Simulation summary

reaction of HCl with YF₂(H₂O)–OY(OH)₂(H₂O) (model compound for Y₂O₃) that cleaves the Y–O linkage in aqueous solution, extra explicit H2O: 3, etchant: 1 mol/L, preassociated, pathway: metal binds incoming ligand first
functional: ωB97M-V/C-PCM//B3LYP-D4
remark: this method missed its lab check; rough, as its top isn't a saddle; the metal has fewer neighbors than in many solids, so may react far more easily than its film; the metal may hold too few waters; ωB97M-V's barriers on metals are below measured ones; forms with a further bridge, which can be much lower, were left out
Gibbs energy barrier at 25 °C (largest rise from the reactants or any minimum reached first): 71.8 kJ/mol
log10 of the Eyring rate per bond in s⁻¹ (25 °C, 1 mol/L of preassociated etchant): 0.2

gaseous Zr(OMe)3(SMe), name: (methanethiolato)trimethoxozirconium
functional: r2SCAN-D4//ωB97X-D3(BJ)
remark: not checked against measurements; the ion is at best metastable
anion vertical detachment energy: 1.14 eV

reaction ZrF₃Cl(g) + e⁻ → ZrF₂Cl⁻(g) + F(g)
functional: r2SCAN-D4//ωB97X-D3(BJ)
remark: not checked against measurements
thermochemical threshold energy at 0 K: 5.71 eV

bare Cu(111), reaction Ru(EtCp)2 → C14H17Ru* + H* (by C-H scission; Ru(EtCp)2 = bis(ethylcyclopentadienyl)ruthenium) at a full inhibitor layer of hexanethiol (bound by HexSH → C6H13S* + ½ H2; 6.1 per nm²), 1.48 nm² cell, gas at 10 Pa
functional: transition-state theory on r2SCAN+rVV10
remark: not checked against measurements; a surface atom is drawn up, over an unknown barrier; from a constrained structure, not a true saddle; the final products' energy is unknown; with estimated vibrations
log10 of the net rate per site in s⁻¹, ignoring competing reactions (150 °C): -67.0
log10 of the net rate per site in s⁻¹, ignoring competing reactions (250 °C): -54.3
log10 of the net rate per site in s⁻¹, ignoring competing reactions (350 °C): -45.7

amorphous SiO₂ surface bearing 1.4 free OH groups per square nanometer, etch step (*O)3Si(OH) + HF(g) + HF(g) → (*O)2SiF(OH) + *OH + HF(g) (HF breaking the Si-O back bond, with a second HF as the proton's relay), Si site, reactant r(Si-O) = 1.62, 1.64, 1.64, 1.66 Å, rupture of the 1.66 Å bond, A_cell = 1.45 nm²
functional: r2SCAN+rVV10
remark: one patch of a glass that a learned potential made; one site of one small amorphous model; other bonds change too; the surface is metastable, as it has a lower form
change in the cell's outward dipole (at the transition state, from the surface before the step): -0.34 e Å
highest occupied level of the slab (after the step, with any gaseous product gone, relative to vacuum): -7.68 eV
lowest unoccupied level of the slab (after the step, with any gaseous product gone, relative to vacuum): -1.68 eV
change in the cell's outward dipole (after the step, with any gaseous product gone, from the surface before the step): 0.25 e Å

a-InGaO (In:Ga = 1:1), Ga atom (bonded to 4 O at 1.84 to 1.90 Å), pristine structure from quench run 4
functional: LAK on r2SCAN geometries
remark: such values missed their lab check; a learned potential made the glass; the sign means little, as η is near 1
quadrupole coupling C_Q of ⁷¹Ga: 6.9 MHz

gas-phase reaction PF₂Br⁻ → PF₂⁻ + Br
functional: ωB97M-V//ωB97X-D3(BJ)
remark: not checked against measurements
dissociation energy at 0 K: 3.06 eV

amorphous In-Ga-Zn oxide (In:Ga:Zn = 2:1:3), In atom (with a share of the trapped electrons; neighbours O at 2.12, 2.23, 2.29 and 2.51 Å; H at 2.33 Å; nearest metal In at 2.98 Å; 2.1 Å from the defect) at an O vacancy holding one H (charge -1; as H on metal; the missing O was bonded to 2 In and 1 Zn; nearest metals Zn at 1.8 Å, In at 2.1 Å, In at 2.3 Å, In at 3.3 Å and In at 3.4 Å)
functional: LAK on r2SCAN geometries
remark: such values missed their lab check, which had only other elements; a learned potential made the glass; metals trap two of the electrons, and in HSE06 such forms are almost never as stable as charge +1; includes a lasting rearrangement of the glass; the sign means little, as η is near 1
quadrupole coupling C_Q of ¹¹⁵In: -241 MHz
field-gradient asymmetry η: 0.97

gas-phase dissociation Ta(NtBu)F3⁺ → Ta(NtBu)F2 + F⁺
functional: ωB97M-V//ωB97X-D3(BJ)
remark: not checked against measurements
dissociation energy at 0 K: 14.77 eV

β-Si₃N₄ (space group #176), Pt in an interstitial position (Ptᵢ), overall spin moment 0 μB when the defect charge is +2, 1 μB when it is +1
functional: DD-r2SCAN
remark: the spin is unsure; a lower electronic state was found; such values missed their lab check
vertical emission energy if radiative (electron capture at charge +2): 4.56 eV
vertical photoionization energy (electron release from charge +1): 6.71 eV
vertical emission energy if radiative (hole capture at charge +1): 0.24 eV
vertical photoionization energy (hole release from charge +2): 2.39 eV

hydroxylated β-Ga₂O₃(010) surface (5.8 terminal OH nm⁻², 5.8 bridging OH nm⁻²), reaction O-H* + SnMe4 → O-SnMe3* + CH4 (first ligand exchange), periodic surface cell, 1.37 nm²
functional: rev-vdW-DF2//r2SCAN+rVV10
remark: not checked against measurements
adsorption energy before reaction (negative if bound): -0.49 eV
reaction energy (from the separated reactants to the separated products): -0.97 eV
reaction energy (from the separated reactants to the separated products, at the best site found): -1.09 eV
reaction energy (from the separated reactants to the adsorbed products, before desorption): -1.13 eV
desorption energy of the gaseous product: 0.17 eV

bare C54-TiSi2(001), N atom (in C12H29N3Ta; bonded to 2 C and Ta, and to Ti of the surface) of reacted Ta(NtBu)(NEt2)3 (split into C12H29N3Ta (on Si and Ti) and C4H10N (on Si and Ti)), coverage 0.64 per nm²
functional: RPBE ΔSCF on r2SCAN+rVV10 geometries
remark: not checked against measurements; the thin slab distorts; the surface is metastable, as it has a lower form; other products may be lower
core-level N 1s binding-energy shift (relative to N bonded to 2 C and Ta in gaseous Ta(NtBu)(NEt2)3, after adding the adsorbate-free surface's work function): -0.57 eV